First-principles data

| Crystal | System | Method | Remark | Result |
|---|---|---|---|---|
| reaction Ru(cymene)(chd)* → Ru(cyclo[CH2CHCHCHCHCH])(cymene)* + H* on Ru(0001) precovered with 0.6 cymene per nm² | 1.59 nm² cell, chd: 1,3-cyclohexadiene, cymene: p-cymene | RPBE//rev-vdW-DF2 | the reactant is unbound in this method, so this means little; the top lies below the separated reactants or products | forward barrier E_a,fwd, referenced to the adsorbed reactant -0.04 eV |
| MoOBr4(a) → MoOBr3(a) + Br(a) on the Mo(321) facet | - | rev-vdW-DF2 | this method missed its lab check | forward barrier E_a,fwd, referenced to the adsorbed reactant 0.02 eV; apparent activation barrier, referenced to the gas-phase reactant -6.58 eV |